Computed values

compound  case  method  remark  X-ray absorption cross-section σ at O K-edge peak 1 of 2 [Mb]  σ_peak (O K-edge, 2nd of 2 peaks) [Mb]
non-crystalline InGaZnO₄ formed by cooling at 270 kelvin per picosecond  O atom (neighbours Zn at 2.00 Å (which has 4 O), Ga at 2.00 Å (5 O), In at 2.12 Å (6 O), Zn at 2.22 Å (4 O)), defect-free, quenched sample 4, rearranged to a lower form, 1 eV broadening, energy scale calibrated to ZnO's measured peak  r²SCAN with half a core hole  not checked against measurements; a learned potential made the glass  1.02  1.16